Computed values

rev-vdW-DF2 run on AlH(CH3)2* → Al(CH3)2* + H* on NiAl(110) (Al/Ni-terminated) with 3.0 nm⁻² of preadsorbed N,N'-dimethylacetamidinate, 1.64 nm² cell, Me-amd: N,N'-dimethylacetamidinate (remark: this method missed its lab check on clean surfaces' barriers; the clean surface's cell may differ in width) finished: transition-state energy relative to that on the clean surface, both referenced to the gas phase = 0.78 eV
r2SCAN+rVV10//rev-vdW-DF2 run on the reaction Mo(C6H6)2* → Mo(C6H6)* + C6H6* on Mo(110) precovered with 9.1 NH per nm², 1.75 nm² cell (remark: the same calculation in rev-vdW-DF2 missed its lab check on clean surfaces' barriers; the layer has a lower arrangement that the search missed; the barrier may be too high, as the path starts above the reactants' lowest state; the saddle has no imaginary mode on a rigid slab; the clean surface's value is doubtful; DFT didn't follow the whole path; it binds differently on the clean surface) finished: transition-state energy relative to that on the clean surface, both referenced to the gas phase = 1.72 eV
optB88-vdW//rev-vdW-DF2 run on the reaction CH3OH* → CH3O* + H* on Ir(111) precovered with 1.9 (Cp) per nm², 1.61 nm² cell (remark: the same calculation in rev-vdW-DF2 missed its lab check on clean surfaces' barriers; the layer has a lower arrangement that the search missed; it binds differently on the clean surface; the clean surface's cell may differ in width) finished: transition-state energy relative to that on the clean surface, both referenced to the gas phase = 0.04 eV
r2SCAN+rVV10//rev-vdW-DF2 run on dissociation of adsorbed N2H4 into 2 NH2* on Rh(211) precovered with 1.7 EtCp nm⁻², A = 1.78 nm² (remark: the same calculation in rev-vdW-DF2 missed its lab check on clean surfaces' barriers; the slab's lower magnetic state isn't used; the clean surface's cell may differ in width) finished: transition-state energy relative to that on the clean surface, both referenced to the gas phase = 0.27 eV